Calculated properties

According to HSE06, Nb2LiO5 (No. 1) has a calculated least direct gap of 1.37 eV, a density of 4.94 g/cm³ and an energy above competing phases of 55 meV/atom.
According to r²SCAN, BaSb8 (No. 2) has a formation energy of -0.3 eV/atom.
At the r²SCAN, static, by perturbation theory level, ullmannite-type IrBiSe shows a largest static d for like polarisations of 102.28 pm/V and a powder-averaged static d of 74.86 pm/V.
According to Meep, on r²SCAN+rVV10, SnHgCu2Te4 (No. 121) has a wire-grid extinction ratio at 193 nm of 19.0 dB and a wire-grid transmittance at 193 nm of 29 %.
According to anisotropic Eliashberg theory in r²SCAN, In3Ti (No. 139) has a superconducting temperature by anisotropic Eliashberg theory in r2SCAN, with any correction for spin-orbit coupling of 0.0 K.
According to r²SCAN, a Ga2Mn5Si(114) slab (No. 139) has a surface energy of 1.4 J/m2.
According to r²SCAN, Nb4BaO10 (No. 1) has a formation energy of -2.9 eV/atom.
According to r²SCAN+rVV10, an Ag3CsTe2(40-1) slab (No. 12) has a surface energy of 0.5 J/m2.
According to r²SCAN, for one domain at 0 K, CdBeS2 (Pna21) has a size of the longitudinal piezoelectric coefficient d along c of 2.9 pC/N.
According to r²SCAN, AlMnTh (No. 74) has a largest atomic moment of 3.75 μB, a magnetisation of 0.00 T, a size of the spin polarisation at Fermi level of 0.00 % and a lead of parallel spins over the best other order of -72 meV per magnetic atom.
According to strained cells' levels (r²SCAN, without spin-orbit coupling), chalcopyrite ZnSiAs2 (I-42d) has an electrons' deformation potential of 2.7 eV.
According to derived from Eliashberg theory (on r²SCAN's linear response, with PBEsol's spin-orbit correction), TaNb4C4 (C2/m) (spin-orbit: if heavy) has a depairing current density without defects of 5.9 MA/cm².